Formula; Symmetry; Case; Functional; Remark; Result
Mg₁₀GeBi; C2, #5; (001) plane strained biaxially by +2.4%, remaining dimensions unchanged; AM05; doubtful; energy relative to the unstrained cell 7.227 meV/atom
Cu₂InScO₄; P3̄1m, #162; +1.5% [0001] uniaxial strain; CHGNet 0.3.0+D3(BJ) (machine-learned potential); -; "energy relative to the unstrained cell 1.903 meV/atom; uniaxial stress, positive in tension 3.075 GPa"
Hf₂SnGeO₈; Immm, #71; (100) plane strained biaxially by +1%, remaining dimensions unchanged; PET-OMAD-S+D3(BJ) (machine-learned potential); -; "energy relative to the unstrained cell 3.160 meV/atom; mean in-plane stress, positive in tension 4.330 GPa"
GeSi3; R3m; +4.5% biaxial strain in the (0001) plane; Tersoff (force field); -; "energy relative to the unstrained cell 50.20 meV/atom; mean in-plane stress, positive in tension 8.095 GPa"
AsSbSTe₂; -; free-standing 2D crystal, +1.5% in-plane biaxial strain; PET-MAD-S 1.6 (machine-learned potential); -; "energy relative to the unstrained cell 3.169 meV/atom; mean in-plane stress, positive in tension 1.175 N/m"
scandium aluminate; C2/m, #12; (001) plane strained biaxially by +4.5%, remaining dimensions unchanged; PET-OMat-S (machine-learned potential); -; "energy relative to the unstrained cell 49.29 meV/atom; mean in-plane stress, positive in tension 13.70 GPa"
NbMoO₅; Amm2, #38; -0.5% [001] uniaxial strain; SevenNet-0 (machine-learned potential); -; "energy relative to the unstrained cell 0.209 meV/atom; uniaxial stress, positive in tension -0.962 GPa"
Li2VBiO6; R3; +2% biaxial strain in the (0001) plane; DFT (PBEsol); -; "energy relative to the unstrained cell 6.066 meV/atom; mean in-plane stress, positive in tension 4.742 GPa"
Sc₂InGaO₆; R3, #146; biaxial ε∥ = -2.4%, (0001) plane; SevenNet-l3i5 (machine-learned potential); -; "energy relative to the unstrained cell 13.93 meV/atom; mean in-plane stress, positive in tension -7.980 GPa"
Cd₅ZnS₃Se₃; P3m1, #156; biaxial ε∥ = +1%, (0001) plane; DFT (r2SCAN); -; "energy relative to the unstrained cell 1.144 meV/atom; mean in-plane stress, positive in tension 0.836 GPa"
YSc4N5; R-3m; +0.8% biaxial strain in the (10-10) plane; PET-MAD-S 1.6 (machine-learned potential); -; "energy relative to the unstrained cell 2.039 meV/atom; mean in-plane stress, positive in tension 3.363 GPa"
Hg₃SSeTe; P3m1, #156; biaxial ε∥ = +1.6%, (0001) plane; DFT (PBE); -; "energy relative to the unstrained cell 3.469 meV/atom; mean in-plane stress, positive in tension 1.103 GPa"
ZrTiS₄; P3̄m1, #164; biaxial ε∥ = +1%, (0001) plane; DFT (LDA); -; "energy relative to the unstrained cell 1.804 meV/atom; mean in-plane stress, positive in tension 1.632 GPa"
kyawthuite (BiSbO4); C2/c; -1% biaxial strain in the (001) plane; PET-OMat-S (machine-learned potential); -; "energy relative to the unstrained cell 1.923 meV/atom; mean in-plane stress, positive in tension -2.271 GPa"
EuBi₃; P4/mmm, #123; biaxial ε∥ = +1.5%, (001) plane; DFT (r2SCAN); doubtful: the k-mesh, or the interpolation on it, may be too coarse; "energy relative to the unstrained cell 1.453 meV/atom; mean in-plane stress, positive in tension 0.318 GPa"
Ce₂CdHgO₆; R32, #155; biaxial ε∥ = +2.4%, (112̄0) plane; CHGNet 0.3.0+D3(BJ) (machine-learned potential); -; "energy relative to the unstrained cell 5.127 meV/atom; mean in-plane stress, positive in tension 2.199 GPa"
Co6PdNi; Pm; -4.5% biaxial strain in the (001) plane, other dimensions held; EAM (force field); -; "energy relative to the unstrained cell 72.24 meV/atom; mean in-plane stress, positive in tension -25.00 GPa"
GeBi2Te4; -; sheet, +0.8% uniaxial strain in its plane, at right angles to a shortest lattice vector; PET-MAD-S 1.6 (machine-learned potential); -; "energy relative to the unstrained cell 0.313 meV/atom; uniaxial stress, positive in tension 0.544 N/m"
CdSnSbBi; Pmm2; -3% biaxial strain in the (100) plane, other dimensions held; DFT (LDA); doubtful: it relaxed to a cell whose proportions differ from the given one's by over 8%; "energy relative to the unstrained cell 18.69 meV/atom; mean in-plane stress, positive in tension -3.968 GPa"
WSSe; P-3m1; +3% biaxial strain in the (0001) plane, other dimensions held; PET-OMat-S+D3(BJ) (machine-learned potential); -; "energy relative to the unstrained cell 26.01 meV/atom; mean in-plane stress, positive in tension 6.976 GPa"
Si₂CGe; Cm, #8; biaxial ε∥ = -2.4%, (010) plane; DFT (PBEsol); doubtful; energy relative to the unstrained cell 12.72 meV/atom
CoAuAs₂S₂; P2₁, #4; (010) plane strained biaxially by +3%, remaining dimensions unchanged; PET-OMat-S (machine-learned potential); -; "energy relative to the unstrained cell 20.15 meV/atom; mean in-plane stress, positive in tension 5.713 GPa"
BaAg₂SnSe₄; I222, #23; +3% [001] uniaxial strain; DFT (PBEsol); -; "energy relative to the unstrained cell 2.116 meV/atom; uniaxial stress, positive in tension 0.811 GPa"
Sn₄Ge₉Si₃; P3m1, #156; +1.5% [0001] uniaxial strain; GFN1-xTB (tight binding); -; "energy relative to the unstrained cell 1.759 meV/atom; uniaxial stress, positive in tension 1.383 GPa"